With PBEsol, we obtain for CaZn2WO6 (R3) a hole effective mass m_h* harmonically averaged over directions of 1.951 mₑ, a G_VRH of 59.34 GPa, a VRH-averaged elastic modulus E of 155.6 GPa, a c11 of 237.7 GPa and a c12 of 107.9 GPa.

With PBEsol, we obtain for BaCa2I5Br (Cm, #8) (remark: doubtful) a hole effective mass m_h* harmonically averaged over directions of 1.362 mₑ.

Calculations on Ca2PtSe (P4/mmm, #123) with PBEsol (remark: doubtful) yield a hole effective mass m_h* harmonically averaged over directions of 0.240 mₑ.

Calculations on Sr3STe2 (I4/mmm) with MVS yield a hole effective mass m_h* harmonically averaged over directions of 0.433 mₑ.

Calculations on Bi2TaNbO8 (P2, #3) with PBEsol yield a hole effective mass m_h* harmonically averaged over directions of 0.883 mₑ, a G_VRH of 56.46 GPa, a VRH-averaged elastic modulus E of 148.0 GPa, a highest Γ-point phonon frequency of the simulation cell of 744.1 cm-1, an enthalpy of mixing ΔH_mix from the P2/c end members BiNbO4 and BiTaO4 of 0.371 meV per atom and a Hill-averaged Poisson ratio of 0.311.

Calculations on BeCdZn2S4 (I-42m, #121) with PBEsol yield a hole effective mass m_h* harmonically averaged over directions of 0.489 mₑ, a G_VRH of 34.56 GPa, a VRH-averaged elastic modulus E of 90.34 GPa, a c11 of 111.2 GPa and a c12 of 64.62 GPa.

Calculations on SnSi3GeO9 (C2, #5) with HSE06 yield a hole effective mass m_h* harmonically averaged over directions of 3.743 mₑ, a G_VRH of 64.60 GPa, a VRH-averaged elastic modulus E of 162.8 GPa, a highest Γ-point phonon frequency of the simulation cell of 1106 cm-1, an enthalpy of mixing ΔH_mix from the C2 end members SnGe4O9 and SnSi4O9 of -25.08 meV per atom and a Hill-averaged Poisson ratio of 0.260.

Calculations on CsPbIrH6 (P3m1) with mBJ (remark: doubtful) yield a hole effective mass m_h* harmonically averaged over directions of 7.888 mₑ.

With r2SCAN, we obtain for CsNa2InCl6 (R3, #146) (remark: doubtful) a hole effective mass m_h* harmonically averaged over directions of 4.225 mₑ.

With r2SCAN, we obtain for Al3GaS3Se3 (R3, #146) a hole effective mass m_h* harmonically averaged over directions of 0.846 mₑ, a G_VRH of 45.71 GPa, a VRH-averaged elastic modulus E of 117.4 GPa, a c11 of 160.5 GPa and a c12 of 66.02 GPa.

With r2SCAN, we obtain for Ca3NbN3 (Cmcm, #63) (remark: doubtful) a hole effective mass m_h* harmonically averaged over directions of 0.488 mₑ.

With rev-vdW-DF2, we obtain for ScWN3 (Pmc21) a hole effective mass m_h* harmonically averaged over directions of 0.957 mₑ.

With PBEsol, we obtain for In2Al2AsSb3 (Pmm2) a hole effective mass m_h* harmonically averaged over directions of 0.071 mₑ, a G_VRH of 25.73 GPa, a VRH-averaged elastic modulus E of 66.10 GPa, a Hill-averaged Poisson ratio of 0.285 and a Vickers hardness predicted by an empirical model of 3.885 GPa.

Calculations on RbLiMgSe2 (I-4m2, #119) with LDA yield a hole effective mass m_h* harmonically averaged over directions of 1.140 mₑ.

Calculations on In2ScAl2N5 (R3m, #160) with r2SCAN yield a hole effective mass m_h* harmonically averaged over directions of 0.696 mₑ.

Calculations on SbAsS2F2 (Pmn2_1, #31) with r2SCAN+D3(BJ) yield a hole effective mass m_h* harmonically averaged over directions of 1.053 mₑ.

Calculations on Cs3KAu2As2 (Pm) with HSE06 yield a hole effective mass m_h* harmonically averaged over directions of 1.348 mₑ.

Calculations on MgZnO2 (R3m, #160) (+2% biaxial strain in the (0001) plane) with LDA (remark: doubtful) yield a hole effective mass m_h* harmonically averaged over directions of 0.698 mₑ.

Calculations on Rb2MgSnSe4 (I-4, #82) with rMGGAC (remark: doubtful: the run may have ended in a false, metastable or unconverged electronic or spin state) yield a hole effective mass m_h* harmonically averaged over directions of 0.968 mₑ.

With TASK, we obtain for Fr2AsCl5 (I4mm, #107) (remark: doubtful) a hole effective mass m_h* harmonically averaged over directions of 3.799 mₑ.

With PBEsol, we obtain for Ba2ZnO2Br2 (C2/m, #12) (remark: doubtful) a hole effective mass m_h* harmonically averaged over directions of 2.616 mₑ.

With PBEsol, we obtain for ScInN2 (R3m, #160) a hole effective mass m_h* harmonically averaged over directions of 0.531 mₑ, a G_VRH of 47.79 GPa, a VRH-averaged elastic modulus E of 128.9 GPa, a c11 of 228.9 GPa and a c12 of 112.3 GPa.

With v2-sregTM, we obtain for BiSbAlS4I (Cm, #8) (remark: doubtful) a hole effective mass m_h* harmonically averaged over directions of 0.832 mₑ.

With r2SCAN, we obtain for Cu2ZnI2Cl2 (Cmm2) a hole effective mass m_h* harmonically averaged over directions of 1.083 mₑ, a highest Γ-point phonon frequency of the simulation cell of 261.2 cm-1 and an enthalpy of mixing ΔH_mix from the P-42m end members Cu2ZnI4 and Cu2ZnCl4 of 15.38 meV per atom.